DFT results

Ti₂MnMgO₆ (R3)
functional: r²SCAN with spin-orbit coupling, self-consistent
magnetic anisotropy energy density K calculated self-consistently with r²SCAN: -0.14 MJ/m³
E_MCA per magnetic atom (self-consistent r2SCAN+SOC): -0.090 meV

L10 PdCo
functional: r²SCAN with spin-orbit coupling, self-consistent
magnetic anisotropy energy density K calculated self-consistently with r²SCAN: 0.99 MJ/m³
E_MCA per magnetic atom (self-consistent r2SCAN+SOC): 0.163 meV